Computed values

ordered In₀.₅Al₀.₅As₀.₅Sb₀.₅ in Pmn2₁, (110) face, slab thickness = 7.5 Å
functional: DFT (LDA)
ionization energy: 5.11 eV

BaNCOI in Pnma, (001) surface, 11.8 Å film
functional: hybrid DFT (HSE06)
ionization energy: 6.42 eV

ordered GaSe₀.₅S₀.₅ in P3̄m1, free-standing 2D crystal, 3 ML
functional: r2SCAN+D3(BJ)
remark: doubtful
ionization energy: 5.70 eV

rubidium silver tantalum sulfide Rb₂AgTaS₄ in Fddd, (010) face, slab thickness = 10.1 Å
functional: DFT (LDA)
ionization energy: 4.81 eV

calcium thallium iodide CaTlI₃, point defect Pb_Tl in a sheet, 1 out of 6
functional: hybrid DFT (HSE06)
ionization energy: 4.41 eV

AuAlS2 in C2/c, (001) surface, 8.8 Å film
functional: r2SCAN+SOC
ionization energy: 5.80 eV

Ga2BN2P in Imm2, (100) surface, 8.0 Å film
functional: PBEsol+D3(BJ)
ionization energy: 5.25 eV

MgGeN₂ in P2₁/c, (010) face, slab thickness = 9.8 Å
functional: hybrid DFT (HSE06)
ionization energy: 6.18 eV

BaSrCdAs2 in Cmc21, (010) surface, 8.7 Å film
functional: MS-PBEl
ionization energy: 2.53 eV

Pb4S3Se in Pmmn, (001) surface, 16.8 Å film
functional: DFT (PBEsol)
ionization energy: 4.54 eV

Si2CSn in Fmm2, (100) surface, 9.2 Å film
functional: vdW-DF2
ionization energy: 5.12 eV

MnPd2O6 in P-31m, sheet, 2 layers
functional: hybrid DFT (HSE06)
ionization energy: 9.03 eV

potassium technetium oxide KTcO₃ in P2₁/m, (001) face, slab thickness = 13.0 Å
functional: DFT (PBEsol)
ionization energy: 3.55 eV

BeAs2 in P21/c, (100) surface, 8.4 Å film
functional: DFT (PBEsol)
ionization energy: 4.98 eV

InAlPSb in P3m1, (11-20) surface, 4.2 Å film
functional: DFT (PBEsol)
ionization energy: 5.40 eV

titanium manganese oxide TiMnO₄ in P2/c, (001) face, slab thickness = 9.7 Å
functional: r2SCAN+rVV10
remark: not the ground state
ionization energy: 6.96 eV